{"compound": "(101) surface of α-cristobalite SiO2 with 4.9 Q³ silanols/nm²", "system": "band of the O-H stretch of weakly hydrogen-bonded OH bonded to Si (the lower in wavenumber of 2 such; one mode per cell) at the reacting site after the step O-SiMe3* + [AlMe2(OiPr)]2 → O-Al2Me3(OiPr)2* + SiMe4 (earlier: SiMe3(NMe2) binds at O-H and loses NMe2 as HNMe2), supercell cross-section 1.6 nm²", "method": "r2SCAN+rVV10", "remark": "not checked against measurements; the product may have lower forms", "IR band intensity per simulation cell (electric field along the surface normal) [km/mol]": 73}